orthorhombic IrSi (space group Pnma), vacancy-mediated Rh diffusion, from Rh_Si plus V_Si, ground-state pair has Rh moved to the Ir sublattice, lattice parameters b < a < c by DFT (r2SCAN) => QB(Rh, TS) from Bader charge analysis -0.33 e, magnetic moment of Rh at the transition state 0 μB, defect relaxation volume in the saddle-point configuration 1.7 Å³, shortest Rh–Si separation in the transition-state geometry 2.24 angstrom, shortest Rh–Ir separation in the transition-state geometry 2.58 angstrom
an extra Rh atom in amorphous SiBCN with 8% H, charge 0, mean over cells by DFT (r2SCAN) (remark: the glass is a bond-switching model; charge or spin leaves the guest in some cells) => Q_Bader(Rh) at the saddle point of the migration path 0.29 e, net spin moment at the migration saddle point 1 μB, shortest interatomic distance to Rh at the migration transition state 2.15 angstrom, strain energy of the glass at the transition state of migration -0.15 eV
clean (111) surface of rhodium, surface Rh atom (bonded to 9 Rh, and to O of the adsorbate; level with the adsorbate-free surface's top heavy atom; one of 3 alike) beside the adsorbed product of the step Cu(acac)2 → Cu(acac)* + acac*, θ = 1.01 nm⁻² by r2SCAN on r2SCAN+rVV10 geometries (remark: the product may have lower forms) => initial-state Bader charge of Rh (no core hole) 0.16 e, Bader charge on Rh in the core-hole state, including the charge of the hole 0.02 e, range of initial-state Rh 3d5/2 core-level shifts among like atoms (max − min) 0.25 eV
Mo2C (space group Pbcn), Rh on Mo's site by DFT (r2SCAN) => net Bader charge of rhodium -0.12 e, Rh site moment, m(Rh) 0 μB, trace of the relaxation volume tensor -0.9 Å³, nearest Rh–C separation 2.08 angstrom
cubic ZrC (space group Fm-3m), Rh_{i} migration by DFT (r2SCAN) => QTAIM charge of Rh in the ground-state configuration -1.11 e, local magnetic moment on Rh in the most stable configuration 0 μB, defect relaxation volume in the ground state 20.6 Å³, minimum Rh-C distance in the ground state 2.10 angstrom, minimum Rh-Zr distance in the ground state 2.54 angstrom
hexagonal TaB2 (space group P6/mmm), Rh_{Ta} by DFT (r2SCAN) => net Bader charge of rhodium -0.15 e, Rh site moment, m(Rh) 0 μB, trace of the relaxation volume tensor 2.4 Å³, nearest Rh–B separation 2.14 angstrom